Calculated properties

| crystal | system | theory | remark | energy of segregation from the same kind of site in bulk CoSi2 to the most stable site (negative if bound) [eV] |
|---|---|---|---|---|
| Mn-for-Co substitution at the Σ5 (310)[001] STGB of fluorite-structured CoSi2 | 1.12 solute atoms per nm² | r2SCAN | not checked against measurements; a lower structure may exist | -1.51 |